HfTi2N3 [I4/mmm, no. 139], neutral vacancy on the N sublattice (next to 4 Hf and 2 Ti), 30-atom supercell, elemental reference states | PET-OMAD-S (machine-learned potential) | formation energy: 3.41 eV
Nb2S3Se [P3m1], neutral S vacancy (site 4 of 6), 36-atom cell, from the pure elements | GGA-PBE (remark: doubtful: it includes the strain energy of another functional's geometry) | formation energy: 2.09 eV